We ran SevenNet-l3i5 (machine-learned potential) on yttrium monocarbide (YC) (P$\bar{6}$m2, hexagonal) and found that its enthalpy of formation is 0.26 eV/atom.